Simulation summary

At the MACE-MPA-0 (machine-learned potential) level, PtCo2Ni (P3m1) (-1.6% uniaxial strain along [1-100]) shows a V/N of 12.4 Å^3/atom.
According to PET-MAD-S 1.6 (machine-learned potential), Nb3WO8 (Immm) has a V/N of 11.6 Å^3/atom.
When SiC (phase not stated) is measured, the bulk modulus is 213.1 GPa (ceramic, hot-pressed, sample density 3.177 g/cm3, ultrasonic). According to DFT-PBEsol, SiC (P3m1) has an incompressibility of 210 GPa.
Experiment gives Se (P3121) at ambient pressure a band gap of 1.86 eV. At the HSE06@PBE level, trigonal selenium (P3221) (pressure: 1 GPa) shows a calculated bandgap energy of 0.87 eV.